First-principles data

compound & system & method & remark & initial-state O 1s core-level shift (CLS) from the mean O binding energy in the defect-free film [eV] & initial-state ΔBE(O 1s) vs. the same atom without the defect [eV] \\
\hline
amorphous InGaZnO4 of low density (5.53 g/cm³) & O atom (bonded to 1 Ga and 3 Zn; 3.78 Å from the defect) at an O vacancy holding two H (charge +2; as one H on metal and a hydroxyl; the missing O was bonded to 1 In and 2 Ga; nearest metals Ga at 1.7 Å, In at 2.2 Å, Ga at 2.5 Å, Zn at 3.0 Å and Ga at 3.5 Å) & r²SCAN & not checked against measurements; a learned potential made the glass; without the cell's charged background, about 0.2 eV higher per unit of positive charge; with the core hole its sign may differ & 0.57 & 0.42 \\